Computed values

ZnNi3B4O10 in P1, No. 1
functional: r²SCAN+U
energy offset ΔE to the next same-spin valence band: 0.02 eV

TlSeS2 in P1, No. 1
functional: r²SCAN+rVV10
minimum S–S interatomic distance: 2.04 Å
Se–S nearest-neighbor distance: 2.22 Å
Tl–S nearest-neighbor distance: 3.04 Å
Tl–Se nearest-neighbor distance: 3.06 Å

V2Co3Ir3 in Pmmm, No. 47
functional: r2SCAN meta-GGA
G: 161 GPa
Young's modulus of elasticity: 396 GPa
Poisson's ratio: 0.23
D_calc: 14.2 g/cm³
inverse volume compressibility: 244 GPa
universal anisotropy index (5G_V/GR + KV/KR − 6): 0.54

Sr4GaGe3 in Pmm2, No. 25
functional: r2SCAN meta-GGA
B0: 40 GPa